DFT results

* Nb2V2CoNi (Amm2, No. 38): r²SCAN elastic modulus c11 321 GPa, elastic modulus c12 145 GPa, elastic modulus c13 156 GPa, elastic modulus c22 302 GPa, elastic modulus c23 134 GPa, elastic modulus c33 274 GPa